DFT results

Crystal  Space group  System  experimental value  Method  Result
KAgS  Cmcm, No. 63  -  -  r²SCAN+rVV10  V/N 29 Å³ per atom
Sc5Bi4Te  I4/m, No. 87  -  -  r²SCAN+rVV10  total magnetic moment per atom 0.0 μB/atom
WNF  P63mc, No. 186  -  -  r²SCAN+rVV10  V/N 12 Å³ per atom
half-Heusler LuNiBi  -  temperature: 300, bands: hse06, carriers: holes, doping: 19  -  AMSET without the carriers' screening of phonons (r²SCAN's bands fitted to HSE06's, with spin-orbit coupling)  AMSET-predicted Seebeck coefficient α at n_h = 10¹⁹ cm⁻³ and T = 300 K 147 μV K⁻¹; maximum p-type power factor at room temperature from AMSET 47.0 μW/(cm K²); peak thermoelectric power factor (PF) for holes along the most favorable axis calculated with AMSET at room temperature 47.0 μW/(cm K²); best-to-worst-axis S²σ ratio at room temperature from AMSET, at the hole concentration that maximises the best-axis S²σ 1.0; dimensionless figure of merit at room temperature, optimized over hole concentration, for an assumed phonon thermal conductivity 0.51
delafossite CuAlO2  R-3m, No. 166  temperature: 300, grain: 20  thermal conductivity = 3.5 W/(m K) (delafossite, 298 K)  r²SCAN+U  maximum directional κ_L at room temperature from the r2SCAN+U phonon Boltzmann transport equation 69.67 W/m·K; directionally averaged isotopically pure lattice thermal conductivity κ_lat at room temperature from the Boltzmann transport equation with r²SCAN+U 61.18 W/m·K; four-phonon contribution to the total scattering rate of heat-carrying phonons at room temperature (BTE, r2SCAN+U) 10.6 %; mean free path at which the normalized cumulative κ_ph reaches 0.5 at room temperature in r²SCAN+U BTE calculations 69.2 nm; lattice thermal conductivity along the a axis at room temperature from the Boltzmann transport equation with r2SCAN+U 55.57 W/m·K; b-axis κ_L at room temperature from the phonon BTE with r2SCAN+U 55.57 W/m·K
IrSi3As3  Cm, No. 8  -  -  r2SCAN  density 6.41 g/cm³; ΔE vs. competing phases -21 meV/atom; cohesive energy 4.60 eV/atom
half-Heusler ScRhTe  -  -  -  HSE06  calculated electronic band gap 1.1 eV
Ba6Pb10Zr5O16Se4S6  I4/mmm, No. 139  -  -  r2SCAN  heat of formation -2.3 eV/atom